AM05 gives nordenskiöldine (CaB2SnO6) (at 8 GPa) a calculated minimum direct band gap of 4.357 eV.
PBE gives CdHgZnTe3 (space group Cm) a formation energy from the elements of -0.35 eV per atom.
vdW-DF gives Ni2PtFe (space group R-3m) an average DOS within approximately ±0.2 eV of the Fermi level of 1.134 states/eV per atom, a Fermi-surface average of vF of 3.089 10⁵ m/s, a near-EF spin polarization of -67.48 % and a maximum atom-resolved spin moment of 2.791 μ_B.
PBE predicts that Ni2Si (space group Fm-3m) has a formation energy from the elements of -0.40 eV per atom. Measurements on Ni2Si (anti-PbCl2 type, low-temperature form, Pnma) find a formation enthalpy of -132 kJ/mol (298 K).
optB88-vdW predicts that ZrHfSrBaO6 (space group P42/mmc) (remark: doubtful: it includes the strain energy of another functional's geometry) has a formation energy from the elements of -3.72 eV per atom.
SCAN gives Ti2HfBa3O9 (space group Amm2) an average electron effective mass of 0.94 m_0.
MACE-MPA-0 (machine-learned potential) predicts that Sc2GaIn2Sb5 (space group Imm2) (remark: without LO-TO splitting) has a top zone-centre optical mode of 187 cm^-1.
r²SCAN gives Pt5Fe3 (space group Pm) (remark: doubtful: it includes the strain energy of another functional's geometry) a formation energy from the elements of -0.19 eV per atom.
PBEsol predicts that MoWO6 (space group Imma) (+1.5% biaxial strain in the (001) plane) has a volume per atom of 14.2 A^3/atom.
PBEsol predicts that Al3GaP4 (space group Cm) (remark: without LO-TO splitting) has a top zone-centre optical mode of 436 cm^-1.
PBE gives Co3PbC (space group Pm-3m) a formation energy from the elements of 0.24 eV per atom.
TPSS predicts that Pb2SSe (space group P4/mmm) has a volume per atom of 28.1 A^3/atom.
PET-MAD-S 1.6 (machine-learned potential) predicts that V2Nb2CN3 (space group Cmmm) has a bulk modulus B of 281 GPa.
SevenNet-l3i5 (machine-learned potential) predicts that ScPb2BiO6 (space group Amm2) (remark: without LO-TO splitting) has a top zone-centre optical mode of 586 cm^-1.
PBE gives B3NPAs (space group P3m1) a calculated energy gap of 0.32 eV.
r²SCAN predicts that PbGa2MgO6 (space group R-3) (at 3 GPa) has a calculated energy gap of 2.37 eV.